Calculated properties

compound & symmetry & system & method & remark & result \\
\hline
BaPbF₆ (barium hexafluoroplumbate) & R3̄m, #166 & - & HSE06 & - & calculated widest gap near the Fermi level 5.525 eV; calculated gap between filled and empty levels 5.525 eV \\
(110)-oriented intermetallic ScHfCoZn surface & P4mm, #99 & 4.5 Å film & r2SCAN+rVV10 & - & density of states within about 0.2 eV of the Fermi level 0.619 states/eV per atom; largest spin moment on one atom 1.159 μB \\
francium rubidium potassium chloride (FrRbK₂Cl₄) & P2/m, #10 & - & PET-MAD-S 1.6 (machine-learned potential) & - & bulk modulus 16 GPa \\
intermetallic Ti₅Ru₄Pd & P4/mmm, #123 & neutral Pd vacancy defect (Vac(Pd)), 40-atom cell, from the pure elements & r2SCAN+SOC & doubtful: it includes the strain energy of another functional's geometry & defect formation energy 1.7 eV \\